1. dissociation of adsorbed BCl3 into adsorbed BCl2 and Cl on Ni(111): harmonic transition-state theory on RPBE//rev-vdW-DF2 log10 of the reverse rate constant in s⁻¹ at 300 °C, per site at unit coverages 5.3, reactive sticking coefficient at 300 °C (log10) -6.1
2. isolated S⁰–Sc⁰ atom pair, unrestricted formalism, lowest electronic state obtained: scalar-relativistic LDA (remark: unlike r2SCAN's) net number of unpaired spins at a separation of 0.7 Å 3, net number of unpaired spins at a separation of 0.8 Å 1, net number of unpaired spins at a separation of 1.2 Å 1
3. Ce-doped monoclinic Hf0.5Zr0.5O2 (P21/c) with 6.25% of cation sites substituted, coherent with the (111) plane of the polar phase at +2% biaxial strain, in its own most stable orientation, one SQS supercell (Hf15Zr15Ce2O64): r2SCAN+rVV10 effective coordination number of oxygen 3.4, average bond distance of O to its bonded neighbors 2.138 Å
4. Al2 Cu1 in I4/mcm, tetragonal, Ru-on-Al substitution: DFT-r2SCAN net Bader charge of ruthenium -1.56 e, magnetic moment on the Ru atom 0.0 μ_B, trace of the relaxation volume tensor -5.2 Å^3, d_min(Ru-Al) 2.45 Å, d_min(Ru-Cu) 2.73 Å
5. fluorinated β-Ga2O3(010), with 11.6 F per nm², reaction Ga* + 3 F* + Hacac(g) → Ga vacancy + GaF2(acac)(g) + HF(g) at a top Ga atom (originally bonded to 3 F and 2 O), 1.37 nm² cell: r2SCAN+rVV10 (remark: this method missed its lab check on which materials etch; the surface is metastable, as it has a lower form) overall reaction energy, normalized per atom removed 3.88 eV
6. amorphous In-Ga-Zn-O (In:Ga:Zn = 1:2:1), O atom (neighbours Ga at 1.85 Å (which has 4 O), In at 2.12 Å (6 O), In at 2.13 Å (3 O); 3.08 Å from the defect) at an O vacancy (charge +1; the missing O was bonded to 1 In and 2 Ga; nearest metals In at 1.7 Å, Ga at 2.0 Å, Ga at 2.0 Å, Ga at 3.6 Å and Ga at 3.8 Å): DFT-r2SCAN (remark: a learned potential made the glass; this form is never the stable one in HSE06) Ns↑ − Ns↓ in the atom's PAW sphere 0.004 electrons, p spin population ρp inside the atom's PAW sphere 0.051 electrons
7. gas-phase dissociative electron attachment e⁻ + SbH2(NMe2) → SbH2⁻ + NMe2: r2SCAN-D4//ωB97X-D3(BJ) (remark: not checked against measurements) thermochemical threshold at 0 K 0.52 eV
8. amorphous InGaZnO4 of low density (5.24 g/cm³), Zn atom (bonded to 3 O; 3.17 Å from the defect) at an O vacancy holding one H (charge +1; as H on metal; the missing O was bonded to 2 Ga and 1 Zn; nearest metals Ga at 1.9 Å, Zn at 2.7 Å, Ga at 3.1 Å, Zn at 3.2 Å and Ga at 3.3 Å): HSE06 on r2SCAN geometries (remark: such values missed their lab check; a learned potential made the glass) C_Q(⁶⁷Zn) 48.7 MHz
9. the gas-phase reaction VCp2 + NH3 → VCp(NH2) + CpH: transition-state theory on r2SCAN-D4//PBE0-D3(BJ) (remark: not checked against measurements; the saddle lies below the separated products; the barrier from the reactants' complex may be much higher) log10 of the pseudo-first-order rate constant in s⁻¹ at 100 Pa of co-reactant and 200 °C -11.2, log10 of the pseudo-first-order rate constant in s⁻¹ at 100 Pa of co-reactant and 300 °C -8.5, log10 of the pseudo-first-order rate constant in s⁻¹ at 100 Pa of co-reactant and 400 °C -6.7
10. clean (111) surface of copper, full inhibitor layer of diethyl sulfide (bound by Et2S → C4H9S* + ½ H2), surface cell area 1.48 nm², 2.7 molecules nm⁻²: r2SCAN+rVV10 (remark: the full layer is unfavourable at 200 °C and 100 Pa) largest pinhole diameter after desorption of the least strongly bound molecule 5.0 Å, vdW surface coverage fraction 0.89, largest opening diameter 1.5 Å, mean height of the topmost atoms of the molecules above the surface 4.5 Å
11. lone hafnium atom on a free-standing one-layer 1H-WS2 membrane with one vacant S column (two S atoms missing): HSE06+rVV10 on r2SCAN+rVV10 geometries (remark: not checked against measurements) trans-sheet penetration energy barrier measured from the as-landed position 5.29 eV
12. Mo–ligand bond scission on Mo(321) (Mo((CH3)3CN)2* → Mo((CH3)3CN)* + (CH3)3CN*): optB88-vdW//rev-vdW-DF2 (remark: the same calculation in rev-vdW-DF2 missed its lab check) reaction barrier measured from the adsorbed reactant 0.63 eV
13. an isolated pair of neutral Sr and Zr atoms, lowest electronic state found, spin-unrestricted: scalar-relativistic r2SCAN S² expectation value at an internuclear distance of 0.3 Å 0.00, S² expectation value at an internuclear distance of 0.35 Å 0.00, S² expectation value at an internuclear distance of 0.4 Å 0.00, S² expectation value at an internuclear distance of 0.45 Å 0.00, S² expectation value at an internuclear distance of 0.5 Å 2.01, S² expectation value at an internuclear distance of 0.6 Å 2.00
14. single Mo adatom on a 1-ML pseudomorphic Nb overlayer on W(110): transition-state theory on r2SCAN+rVV10 (remark: not checked against measurements; the added element's arrangement is assumed) hop frequency per pathway in the easiest direction at 25 °C 1.1e+07 s⁻¹, hop frequency per pathway in the easiest direction at 100 °C 1.3e+08 s⁻¹, hop frequency per pathway in the easiest direction at 250 °C 2e+09 s⁻¹, hop frequency per pathway in the easiest direction at 400 °C 9.2e+09 s⁻¹
15. gas-phase oxidative addition of CH3CH2I to Mo(CO)5 to form Mo(C2H5)I(CO)5: ωB97X-D3(BJ) (remark: a species has a lower, rearranged form) Hirshfeld (stockholder) charge of molybdenum in the product 0.25 e
16. HfO2 in the polar orthorhombic Pca2_1 phase, (101) film, equibiaxial strain +2%, lowest known unconstrained path from this search for polarization switching in 32 f.u.: DFT-r2SCAN (remark: not checked against measurements) ΔEsw (switching barrier) 54.7 meV per formula unit